Calculated properties

According to r2SCAN, Al2O3: α-Al2O3 with 1 C and 2 Ga added, and 1 Al and 1 O removed, in charge state −1, structure 66447d has a ΔE vs. initial structure of -1.59 eV.